Simulation summary

Formula  Space group  Case  Method  Remark  Log10 of the vacancies per host atom needed to trap half of the N (100 °C)  Log10 of the vacancies per host atom needed to trap half of the N (400 °C)  Log10 of the vacancies per host atom needed to trap half of the N (800 °C)
VSi<sub>2</sub>  P6<sub>2</sub>22  bound N–vacancy pair, with the vacancy on the Si site,  PBEsol on rescaled r2SCAN geometries  not checked against measurements  -21.9  -12.5  -8.1
Ni3Al  Pm-3m  N trapped at a vacancy of Al  PBEsol on rescaled r2SCAN geometries  not checked against measurements; run without spin, though r2SCAN would give the crystal moments  -9.4  -6.1  -4.6